Calculated properties

Formula & Space group & System & Theory & Result & expt. \\
\hline
orthorhombic SrLaRh & #63 & - & DFT-r2SCAN & ρ 5.534 g cm⁻³; mean nearest-neighbor separation 3.026 Å; a 3.961 Å; b 23.83 Å; c lattice constant 4.190 Å; mean nearest-neighbour (NN) distance of rhodium for a coordination number of 2 2.910 Å & - \\
A15 Mo3Ge & - & - & DFT-r2SCAN & ρ 9.972 g cm⁻³; mean nearest-neighbor separation 2.539 Å; a 4.933 Å; mean nearest-neighbour (NN) distance of molybdenum for a coordination number of 14 2.867 Å & density 9.7 g/cm³ (cubic), a = 4.932 Å (β-W type) \\
orthorhombic Hf2CuPd & #25 & superlattice period 3 + 3 & DFT-r2SCAN & ρ 12.55 g cm⁻³; mean nearest-neighbor separation 2.706 Å; a 3.332 Å; b 9.953 Å; c lattice constant 6.304 Å; mean nearest-neighbour (NN) distance of palladium for a coordination number of 14 3.007 Å & - \\
orthorhombic PdTeS & #19 & - & DFT-PBEsol & ρ 6.740 g cm⁻³; mean nearest-neighbor separation 2.394 Å; a 5.823 Å; b 5.993 Å; c lattice constant 7.513 Å; mean nearest-neighbour (NN) distance of tellurium for a coordination number of 3 2.544 Å & - \\
Cd3Zn3Se2Te4 & Pm & - & DFT-r2SCAN & ρ 5.611 g cm⁻³; mean nearest-neighbor separation 2.609 Å; a 7.620 Å; b 4.363 Å; c lattice constant 10.70 Å; lattice angle β of the conventional cell 90.22 ° & - \\
monoclinic ZrSnS2TeSe & #7 & superlattice period 2 + 2 & DFT-PBEsol & ρ 5.146 g cm⁻³; mean nearest-neighbor separation 2.611 Å; a 7.596 Å; b 11.15 Å; c lattice constant 7.322 Å; lattice angle β of the conventional cell 90.25 ° & - \\
PbSeS & P21212 & 2 + 2 superlattice & DFT-HSE06 & ρ 5.833 g cm⁻³; mean nearest-neighbor separation 2.477 Å; a 5.563 Å; b 7.160 Å; c lattice constant 9.098 Å; average distance between each Se atom and its closest neighbour 2.347 Å & - \\
hexagonal TaTe2 & #187 & - & r²SCAN+D3(BJ) & ρ 8.952 g cm⁻³; mean nearest-neighbor separation 2.790 Å; a 3.686 Å; c lattice constant 27.50 Å; mean nearest-neighbour (NN) distance of tantalum for a coordination number of 6 2.791 Å & TaTe2 (monoclinic, C2/m): density 9.4 g/cm³ (298 K) \\
monoclinic Pb2CdSnSe2S2 & #10 & superlattice period 2 + 2 & DFT-r2SCAN & ρ 6.986 g cm⁻³; mean nearest-neighbor separation 2.896 Å; a 7.264 Å; b 4.170 Å; c lattice constant 13.84 Å; lattice angle β of the conventional cell 100.2 ° & - \\
cubic CaCuSb & #216 & - & DFT-r2SCAN & ρ 5.448 g cm⁻³; mean nearest-neighbor separation 2.815 Å; a 6.501 Å; mean nearest-neighbour (NN) distance of antimony for a coordination number of 4 2.815 Å & - \\
SrAuSnPb & Amm2 & 1 + 1 superlattice & DFT-r2SCAN & ρ 8.677 g cm⁻³; mean nearest-neighbor separation 2.973 Å; a 4.794 Å; b 4.759 Å; c lattice constant 20.48 Å; mean nearest-neighbour (NN) distance of tin for a coordination number of 3 2.842 Å & - \\
triclinic Li2AgAuP4 & #1 & superlattice period 2 + 2 & DFT-PBEsol & ρ 5.376 g cm⁻³; mean nearest-neighbor separation 2.337 Å; a 5.656 Å; b 5.658 Å; c lattice constant 9.077 Å; mean nearest-neighbour (NN) distance of gold for a coordination number of 2 2.372 Å & - \\
AgAu & P4/nmm & 4 + 4 superlattice & DFT-r2SCAN & ρ 14.38 g cm⁻³ & - \\
Sr2LiCuP2 & Pmm2 & 2 + 2 superlattice & DFT-r2SCAN & ρ 3.947 g cm⁻³; mean nearest-neighbor separation 2.655 Å; a 4.167 Å; b 4.286 Å; c lattice constant 14.49 Å; mean nearest-neighbour (NN) distance of copper for a coordination number of 3 2.380 Å & - \\
orthorhombic MoWGe4 & #65 & superlattice period 1 + 1 & DFT-r2SCAN & ρ 10.48 g cm⁻³; mean nearest-neighbor separation 2.667 Å; a 4.698 Å; b 8.185 Å; c lattice constant 4.699 Å; mean nearest-neighbour (NN) distance of tungsten for a coordination number of 10 2.712 Å & - \\
tetragonal BaLaLuO2 & #123 & superlattice period 1 + 1 & DFT-r2SCAN & ρ 5.205 g cm⁻³; mean nearest-neighbor separation 2.610 Å; a 4.058 Å; c lattice constant 18.73 Å; mean nearest-neighbour (NN) distance of lanthanum for a coordination number of 4 2.386 Å; mean nearest-neighbour (NN) distance of lutetium for a coordination number of 4 2.202 Å & - \\